Simulation summary

Formula & Space group & Theory & Remark & Result \\
\hline
Y4O4S3 & Amm2, No. 38 & r2SCAN & signs depend on the cell's orientation & linear electrooptic coefficient r13 (electronic only) 0.51 pm/V; linear electrooptic coefficient r51 (electronic only) 0.81 pm/V; linear electrooptic coefficient r33 (electronic only) 0.40 pm/V; linear electrooptic coefficient r42 (electronic only) 0.08 pm/V; linear electrooptic coefficient r23 (electronic only) 0.07 pm/V \\
Sr3SnS4 & Pmm2 & r²SCAN and r²SCAN+rVV10 & signs depend on the cell's orientation & linear electrooptic coefficient r51 (electronic only) 18.5 pm/V; linear electrooptic coefficient r13 (electronic only) 17.1 pm/V; linear electrooptic coefficient r33 (electronic only) 3.72 pm/V; linear electrooptic coefficient r42 (electronic only) 0.37 pm/V; linear electrooptic coefficient r23 (electronic only) 0.46 pm/V \\